Calculated properties

Task: estimate the r2SCAN result for monoclinic Ag2Ga2SeS3 [C2] (temperature: 400).
Answer: lattice thermal conductivity along [001] at 400 K obtained by solving the BTE with r2SCAN force constants 0.65 W/m·K